Q: What does r2SCAN give for a neutral Zn-on-Ge antisite in Zn2SiGeP4 (I-4) (40-atom cell)?
A: The avg. 1NN radial relaxation around the defect (+ outward, − inward) is 0.012 angstrom and the max. displacement of host atoms is 0.055 angstrom.

Q: What does r2SCAN give for GaGe₁₀Si₆Sn₇ (P1, no. 1) (widely separated impurity pair)?
A: The a is 10.70 angstrom, the lattice parameter b is 10.70 angstrom, the c-axis length is 10.98 angstrom and the shortest Ga···Ga pair distance d_min is 4.644 angstrom.